r2SCAN+rVV10 with HSE06 band edges predicts that a CaF2(110) [Fm-3m]/Ca2GeO4(010) [Pnma] heterostructure has a valence offset (film less substrate) of -2.52 eV and a conduction offset (film less substrate) of 1.52 eV.